{"formula": "CaAuZn2Sn", "sg": "I4mm, no. 107", "xc": "HSE12s", "average volume per atom [Å^3/atom]": 22.0}
{"formula": "MgNiPd2", "sg": "P4/mmm, no. 123", "xc": "HSE06 hybrid DFT", "enthalpy of formation [eV per atom]": -0.42}
{"formula": "MgSnN2", "sg": "I-42d, no. 122", "case": "-2% uniaxial strain along [100]", "xc": "DFT (PBEsol)", "energy relative to the unstrained structure [meV atom⁻¹]": 1.462, "longitudinal stress in uniaxial tension (+) or compression (−) [GPa]": -1.538}
{"formula": "Ag5Al", "sg": "P-62m, no. 189", "xc": "DFT (PBEsol)", "basal-plane resistivity due to electron-phonon scattering at 300 K [μΩ·cm]": 5.731, "300 K lattice-scattering resistivity along c [μΩ·cm]": 3.804, "e-ph coupling constant": 0.235, "mean free path l_e of conduction electrons at 300 K [nm]": 22.23}